First-principles data

Calculations on the (001) Ba₂Pd₃AuSb₄ surface (P4̄m2) (Ba termination above Sb) with r2SCAN+rVV10 yield a work function φ of 2.0 eV. With DFT (r2SCAN), we obtain for the (100) Sr₁₁In₃Ga₄ surface (Fm3̄m) (Sr₆In₄ termination above 4 Sr) a work function φ of 3.0 eV. With DFT (r2SCAN), we obtain for the (111) surface of ScCo (Pm-3m) (ending in Sc over Co) a work function φ of 2.9 eV. With DFT (r2SCAN), we obtain for the (110) surface of La8Nb7O22 (Ccc2) (ending in O over NbO) a work function φ of 2.0 eV. Calculations on the (011) surface of Ba8Pt5 (Amm2) (ending in BaPt over Pt) with DFT (r2SCAN) yield a work function φ of 2.1 eV. With DFT (r2SCAN), we obtain for the (010) In₇Ga₃ surface (P1̄) (Ga termination above In) a work function φ of 4.2 eV. With DFT (r2SCAN), we obtain for the (100) La₃Ni₂Ge₄ surface (C2/m) (half a plane of La termination above Ge and Ni) a work function φ of 2.9 eV. Calculations on the (001) surface of HoRu2SiC (Cmcm) (ending in half a plane of HoSi over Ru) with DFT (r2SCAN) yield a work function φ of 3.4 eV.